First-principles data

According to LDA, AgSn₂As₂ (space group R-3m) has a formation energy from the elements of 0.03 eV per atom.